zincblende gallium antimonide in F-43m ((001) plane strained biaxially by +2%) was studied in SevenNet-l3i5 (machine-learned potential), where its lowest zone-center optical phonon frequency (negative if imaginary) equals 170.3 cm⁻¹.